DFT results

With HSE06 on r2SCAN geometries, we obtain for an In atom (neighbours O at 2.12, 2.13, 2.18, 2.55 and 2.57 Å; H at 1.77 Å; nearest metal Ga at 3.31 Å; 1.77 Å from the defect) at an O vacancy holding one H (charge 0; as H on metal; the missing O was bonded to 1 In, 1 Ga and 2 Zn; nearest metals Ga at 1.8 Å, Zn at 2.1 Å, In at 2.4 Å, Zn at 2.5 Å and Ga at 3.5 Å) in melt-quenched amorphous InGaZnO4 (quench rate 3 K/ps) (remark: a learned potential made the glass; it may ionize in a larger cell; this form is never the stable one in HSE06) a net s spin on the atom (in its PAW sphere) of 0.007 electrons, a net p spin on the atom (in its PAW sphere) of 0.007 electrons and a net d spin on the atom (in its PAW sphere) of 0.002 electrons.